Calculations on a Cd atom occupying an Al lattice site in wurtzite aluminium nitride (P6<sub>3</sub>mc, hexagonal) (1 out of 36) with r²SCAN+D4 yield a net spin moment of the cell of 1 μB and a largest spin moment on one atom of 0.166 μB.

With B3LYP, we obtain for a Cd atom occupying a Ga lattice site (site 2 of 2) in ScGaAlN<sub>3</sub> (P3m1, trigonal) (1 out of 6) (remark: doubtful) a net spin moment of the cell of 0.000 μB and a largest spin moment on one atom of 0.000 μB.

With DFT (r2SCAN), we obtain for a Pb atom occupying an Al lattice site in GaAlB<sub>4</sub>N<sub>6</sub> (Cm, monoclinic) (1 out of 6) a net spin moment of the cell of 1 μB and a largest spin moment on one atom of 0.217 μB.

Calculations on a neutral missing Ti atom (site 1 of 2) in HfZrTi<sub>2</sub>O<sub>8</sub> (I-4, tetragonal) (24-atom simulation cell) with DFT-PBE yield a net spin moment of the cell of 4 μB and a largest spin moment on one atom of 0.626 μB.

Calculations on a neutral missing Si atom (site 1 of 3) in Si<sub>3</sub>Ge<sub>3</sub>N<sub>8</sub> (Pm, monoclinic) (28-atom simulation cell) with DFT-PBEsol yield a net spin moment of the cell of 4 μB and a largest spin moment on one atom of 0.650 μB.

With vdW-DF-C09, we obtain for a Bi atom occupying a Ti lattice site in HfZr<sub>2</sub>TiO<sub>8</sub> (Pm, monoclinic) (1 out of 4) (remark: doubtful) a net spin moment of the cell of 0.330 μB and a largest spin moment on one atom of 0.061 μB.

With rev-vdW-DF2, we obtain for a Nb atom occupying a W lattice site in WMoTe<sub>4</sub> (P-3m1, trigonal) (1 out of 6) (remark: doubtful: the moment doesn't fit the electron count, so bands are partly filled on this k-mesh) a net spin moment of the cell of 0.610 μB and a largest spin moment on one atom of 0.105 μB.

With DFT-PBE, we obtain for a Nb atom occupying a Zr lattice site (site 1 of 2) in HfZr<sub>3</sub>O<sub>8</sub> (I-42m, tetragonal) (1 out of 6) a net spin moment of the cell of 1 μB.